formula & symmetry & case & functional & remark & result \\
\hline
In$_6$GaSb$_7$ & C2/m & substitutional Hg impurity at the In site (HgIn) (site 1 of 3), 1 of 18 replaced & r2SCAN+D4 & - & density of states within about 0.4 eV of the Fermi energy 0.540 states/eV per atom \\
Cr2TiHf2N5 & R-3m & neutral Hf-on-Ti antisite, 40-atom cell & TM & - & density of states within about 0.4 eV of the Fermi energy 0.293 states/eV per atom; spin polarization ratio near the Fermi energy -12.11 %; net magnetic moment of the simulation cell (spin only) 20.72 Bohr magnetons; highest spin magnetic moment among all atomic sites 2.516 Bohr magnetons \\
NiTi & Pnma & - & HSE06 hybrid DFT & - & density of states within about 0.4 eV of the Fermi energy 0.483 states/eV per atom \\
Ta5Rh & P4/mmm & - & r2SCAN meta-GGA & - & density of states within about 0.4 eV of the Fermi energy 0.780 states/eV per atom \\
CaCu$_6$O$_8$ & Fm$\bar{3}$m & - & r2SCAN meta-GGA & doubtful: a missing or small moment may come from starting with too little spin, or none & density of states within about 0.4 eV of the Fermi energy 0.452 states/eV per atom \\
Rh$_5$GaS$_8$ & F222 & substitutional N impurity at the S site (NS) (next to 1 Ga and 3 Rh), 1 of 16 replaced & DFT (PBEsol) & - & density of states within about 0.4 eV of the Fermi energy 0.437 states/eV per atom \\
rock-salt titanium(III) nitride & - & - & AM05 & - & density of states within about 0.4 eV of the Fermi energy 0.406 states/eV per atom \\
ordered Zr$_{0.5}$Ti$_{0.5}$As & P6$_3$mc & substitutional Mo impurity at the Ti site (MoTi), 1 of 8 replaced & HISS & - & density of states within about 0.4 eV of the Fermi energy 0.322 states/eV per atom \\
Zr4InSiC2 & P-6m2 & neutral Si-on-In antisite, 32-atom cell & HISS & - & density of states within about 0.4 eV of the Fermi energy 0.283 states/eV per atom \\
AuCu2InS4 & I-42m & neutral Au vacancy, 32-atom cell & DFT (PBEsol) & doubtful: the average over energy may be far from the value at the Fermi level itself, and can even change the other way & density of states within about 0.4 eV of the Fermi energy 0.612 states/eV per atom \\
TaNb4Mo5 & P4/mmm & neutral Ta-on-Mo antisite (site 3 of 3), 40-atom cell & r2SCAN+SOC & - & density of states within about 0.4 eV of the Fermi energy 0.736 states/eV per atom \\
ZrCoZn$_4$ & Pmma & neutral Zn vacancy (VZn) (next to 2 Co), calculated in a cell of 24 atoms & r2SCAN+rVV10 & - & density of states within about 0.4 eV of the Fermi energy 0.547 states/eV per atom \\